First-principles data

Task: estimate the r2SCAN with HSE06 band edges result for interstitial Be in MgBeS2 (I-42d) (in the growth that favours it most).
Answer: E_form at the VBM (q = +2) -2.84 eV and E_form at the VBM (q = 0) 3.73 eV

Q: What does r²SCAN give for a self-localized electron in N12P6SZn4 (I-43m, no. 217)?
A: The polaron stabilization energy is 0.12 eV, the level position below the CBM is 1.64 eV and the lattice deformation energy is 1.52 eV.

Q: What does r2SCAN with HSE06 band edges give for N_As in As2IrRhTi2 (Pm, no. 6) (at (0.12, 0.5, 0.88) on the 1b Wyckoff position)?
A: The no. of unpaired electrons for defect charge 0 is 0.00, the no. of unpaired electrons for defect charge -1 is 1, the no. of unpaired electrons for defect charge -2 is 2, the no. of unpaired electrons for defect charge -3 is 1 and the no. of unpaired electrons for defect charge -4 is 0.00.

Task: estimate the r2SCAN with HSE06 band edges result for Cl_O in SrO2 (strontium peroxide) (C2/c, no. 15).
Answer: ZPL energy for electron capture by the 0 charge state 3.04 eV, lattice reorganization energy λ (e⁻ capture, initial q = 0) 1.14 eV, mean phonon energy Eph for capture of an electron by the 0 charge state 52 meV, lower-bound estimate of the Huang–Rhys parameter S for electron trapping in charge state 0 21.8, classical electron capture barrier for charge state 0 0.80 eV and Eem (radiative e⁻ capture, initial charge 0) 1.90 eV

Q: What does r2SCAN with HSE06 band edges give for Cu_La in CuLa3S7Si (P6_3, no. 173) (remark: further charges may be stable)?
A: The (2-/-) charge transition level above the VBM is 1.03 eV and the (2-/-) charge transition level below the CBM is 1.64 eV.

Q: What does HSE06 give for the (11-20) surface of MgSnF6 (R-3) (ending in half a plane of F over half a plane of F and F, from the bulk band edges)?
A: The electron affinity χ is 4.89 eV.

Task: estimate the r2SCAN with HSE06 band edges result for N_O in scheelite-type calcium selenate (in equilibrium with the competing phases the host would decompose into) (remark: further charges may be stable).
Answer: E_form at the VBM (q = +3) -0.41 eV, E_form at the VBM (q = +2) 0.87 eV, E_form at the VBM (q = +1) 2.72 eV, E_form at the VBM (q = 0) 5.05 eV and E_form at the VBM (q = -1) 7.93 eV

Q: What does r²SCAN give for the (111) surface of A15 Mo3Pt (Pm-3n) (ending in Pt over 3 Mo)?
A: The workfunction is 4.39 eV.

Q: What does r2SCAN with HSE06 band edges give for N_S in stannite CCdTS (I-42m, no. 121)?
A: The acceptor ionization energy (-/0) is 0.09 eV and the (-/0) charge transition level below the CBM is 0.97 eV.

Q: What does r²SCAN give for the (010) surface of Fe2CuGe2 (Pmma) (ending in CuGe over Fe2Ge and, on the other side, ending in Fe2Ge over CuGe)?
A: The average surface formation energy is 1.45 J/m2 and the mean tensile surface stress averaged over in-plane directions is 1.0 N/m.

Task: estimate the r2SCAN with HSE06 band edges result for interstitial P in Na3BP2 (P21/c).
Answer: (0/+) charge transition level above the VBM 0.36 eV, donor ionization energy (0/+) 2.25 eV, acceptor ionization energy (-/0) 1.21 eV and (-/0) charge transition level below the CBM 1.40 eV

Q: What does r²SCAN give for the (110) surface plane of MgMo2Si2 (P4/mbm, no. 127) (terminated by 2 Mg, with Mo beneath)?
A: The workfunction is 3.72 eV.

Q: What does r2SCAN+rVV10 with HSE06 band edges give for In2GeSe (I-42d)?
A: The p-type doping limit above the VBM is 0.38 eV and the n-type doping limit below the CBM is -0.69 eV.

Q: What does r2SCAN+rVV10 give for the (101) surface plane of AgCu2SbTe4 (I-42m, no. 121) (terminated by a half-occupied layer of Te, with Ag beneath and, on the other side, terminated by a half-occupied layer of Te, with Cu, Te and Sb beneath)?
A: The average surface formation energy is 0.45 J/m2 and the mean tensile surface stress averaged over in-plane directions is 0.6 N/m.

Q: What does r²SCAN give for a self-trapped electron in YPS (Pnma) (remark: no self-trapped carrier was found)?
A: The polaron stabilization energy is 0.00 eV.

Task: estimate the r²SCAN result for the (0001) surface plane of K2O8RbTbV2 (P-3m1, no. 164) (terminated by a half-occupied layer of Rb, with O beneath) (remark: 4f levels left out).
Answer: mean in-plane tensile surface stress 0.1 N/m